Crystal, Functional, Remark, Work function Φ of the detached electrode [eV]
"crystalline W3TiN4/ZrO2 interface, with 7 interfacial O atoms per nm²", r²SCAN, a learned potential made the glass, 6.663